Simulation summary

AuVHf2 (space group P4/mmm, No. 123); PET-OMat-S (machine-learned potential); modulus of rigidity (Hill average): 36.67 GPa; Young's modulus E in the Hill approximation: 100.3 GPa; C11: 154.1 GPa; C12: 111.4 GPa; C13: 115.2 GPa; C33: 143.0 GPa